Compound & Space group & System & Method & net Bader charge of bromine [e] & QTAIM atomic basin volume of Br [Å3] \\
\hline
RhSi & Pnma, orthorhombic & Br(i) migration, at rest Br takes a site of Si and pushes that atom out, at the highest saddle for diffusion along [010], Br next to 2 Rh and 3 Si, host Si displaced off the lattice sites & r²SCAN & -0.35 & 17.2 \\